Computed values

We ran DFT (r2SCAN) on a (110)-oriented surface of LuAu2 (I4/mmm, #139) and found that its work function is 4.06 eV. When CaAl2O4 (P21/m) is calculated with hybrid DFT (HSE06), the strongest infrared line in HSE06 is 482 cm⁻¹, the strength of the strongest infrared line in HSE06 is 1497 km/mol per formula unit, the strength per volume of all the infrared lines in HSE06 is 72.59 km/mol per Å³, the share of the strongest infrared line in the strength of all, in HSE06 is 29 % and the highest vibration at Γ, without the longitudinal shift, in HSE06 is 751 cm⁻¹. When Cu2CdGeTeSe3 (Cm) is calculated with r2SCAN+rVV10, the calculated band gap is 0.14 eV. We ran DFT (r2SCAN) on YZrNi2 (Pmma, #51) and found that its volume is 18.1 Å³/atom.